Computed values

[PBEsol] titanium tantalum germanide TiTaGe [I4/mmm, #139]: bulk modulus B = 158 GPa